Simulation summary

Q: What does LDA give for Ti2NbMoS8 in Pmm2?
A: The density of states N(E) averaged over approximately EF ± 0.4 eV is 0.509 states/eV per atom.

Task: estimate the r2SCAN result for Nb3GeO6 in P6322 (on the lattice of Nb3SnO6).
Answer: density of states N(E) averaged over approximately EF ± 0.4 eV 0.417 states/eV per atom

Q: What does r²SCAN+rVV10 give for Hf4NiPd7Sn4 in P-43m?
A: The density of states N(E) averaged over approximately EF ± 0.4 eV is 0.385 states/eV per atom.

Q: What does WC give for La3MnSb5 in P63/mcm?
A: The density of states N(E) averaged over approximately EF ± 0.4 eV is 0.496 states/eV per atom, the electron spin polarization in an energy window around EF is 19.86 % and the maximum local spin moment is 3.449 μB.

Task: estimate the r2SCAN result for Fe5BPb2 in I4/mcm.
Answer: density of states N(E) averaged over approximately EF ± 0.4 eV 0.622 states/eV per atom, electron spin polarization in an energy window around EF -50.42 % and maximum local spin moment 2.746 μB

Q: What does BEEF-vdW give for C20H20F6O4PS12 in P-1 (at 6 GPa)?
A: The density of states N(E) averaged over approximately EF ± 0.4 eV is 0.059 states/eV per atom.

Q: What does vdW-DF3-opt1 give for Sc3Ni2Cu in P-3m1 (-2.4% biaxial strain in the (0001) plane)?
A: The density of states N(E) averaged over approximately EF ± 0.4 eV is 0.717 states/eV per atom.

Task: estimate the v2-sregTM result for In3Al4P4Sb3 in R3m.
Answer: density of states N(E) averaged over approximately EF ± 0.4 eV 0.110 states/eV per atom

Task: estimate the LDA result for ordered Sn0.5Si4.5C in P3m1.
Answer: density of states N(E) averaged over approximately EF ± 0.4 eV 0.150 states/eV per atom

Q: What does PBEsol give for Ti2FeAuCo2Al2 in P-4m2 (+0.75% biaxial strain in the (001) plane)?
A: The density of states N(E) averaged over approximately EF ± 0.4 eV is 0.602 states/eV per atom, the maximum local spin moment is 1.035 μB, the E(ε) − E(0) is 1.139 meV/atom and the mean in-plane stress σ∥ (positive = tensile) is 1.580 GPa.

Task: estimate the BEEF-vdW result for Sn3Pt2Se10 in P-3m1.
Answer: density of states N(E) averaged over approximately EF ± 0.4 eV 0.126 states/eV per atom

Q: What does PBEsol give for VSn3S7Se in P3m1?
A: The density of states N(E) averaged over approximately EF ± 0.4 eV is 0.309 states/eV per atom, the electron spin polarization in an energy window around EF is 70.85 % and the maximum local spin moment is 1.667 μB.

Task: estimate the r2SCAN result for 9R-BaRuO3 in R-3m.
Answer: density of states N(E) averaged over approximately EF ± 0.4 eV 0.590 states/eV per atom

Task: estimate the PBEsol result for Ta2MnPd9 in I4/mmm (remark: not the ground state).
Answer: density of states N(E) averaged over approximately EF ± 0.4 eV 0.521 states/eV per atom, electron spin polarization in an energy window around EF 5.16 % and maximum local spin moment 4.190 μB

Task: estimate the r2SCAN result for YRu3AlSn in P63/mmc (+2.4% biaxial strain in the (0001) plane).
Answer: density of states N(E) averaged over approximately EF ± 0.4 eV 1.031 states/eV per atom, E(ε) − E(0) 15.88 meV/atom and mean in-plane stress σ∥ (positive = tensile) 5.629 GPa

Q: What does r2SCAN give for MnCuSi in Cm?
A: The density of states N(E) averaged over approximately EF ± 0.4 eV is 0.457 states/eV per atom, the electron spin polarization in an energy window around EF is -18.34 % and the maximum local spin moment is 3.151 μB.

Q: What does N12 give for PtNi8 in I4/mmm (spins ferromagnetic)?
A: The density of states N(E) averaged over approximately EF ± 0.4 eV is 1.559 states/eV per atom, the electron spin polarization in an energy window around EF is -56.15 % and the maximum local spin moment is 0.603 μB.

Task: estimate the HSE06 result for Ti2Ir2CoCuAl2 in P-4m2 (spins parallel).
Answer: density of states N(E) averaged over approximately EF ± 0.4 eV 0.390 states/eV per atom, electron spin polarization in an energy window around EF 33.11 % and maximum local spin moment 1.700 μB

Task: estimate the SCAN+rVV10 result for CrRh2S4 in Fd-3m (remark: doubtful: the average over energy may be far from the value at the Fermi level itself, and can even change the other way).
Answer: density of states N(E) averaged over approximately EF ± 0.4 eV 0.580 states/eV per atom

Task: estimate the HSE06 result for TiCr2Ag9 in P4/mmm (on the lattice of TiCr2Pt9).
Answer: density of states N(E) averaged over approximately EF ± 0.4 eV 0.306 states/eV per atom, electron spin polarization in an energy window around EF -9.36 % and maximum local spin moment 4.149 μB

Task: estimate the optB88-vdW result for CaV3O8 in C2/m.
Answer: density of states N(E) averaged over approximately EF ± 0.4 eV 0.303 states/eV per atom, electron spin polarization in an energy window around EF 91.86 % and maximum local spin moment 0.846 μB

Q: What does optB88-vdW give for Ta11Mo in Cmmm?
A: The density of states N(E) averaged over approximately EF ± 0.4 eV is 1.239 states/eV per atom.

Task: estimate the PBEsol result for NiPtAg4Cu10 in Pm (+1.5% uniaxial strain along [001]).
Answer: density of states N(E) averaged over approximately EF ± 0.4 eV 0.401 states/eV per atom, E(ε) − E(0) 1.617 meV/atom and uniaxial stress σ (positive in tension) 2.793 GPa

Q: What does PBEsol give for MnCr2GeS6 in R3 (R3 order with 75% unlike pairs)?
A: The density of states N(E) averaged over approximately EF ± 0.4 eV is 0.446 states/eV per atom, the electron spin polarization in an energy window around EF is -58.54 %, the maximum local spin moment is 2.572 μB and the relative energy taking the R3 atomic ordering with 100% unlike-species pairs as zero is 2.504 meV/atom.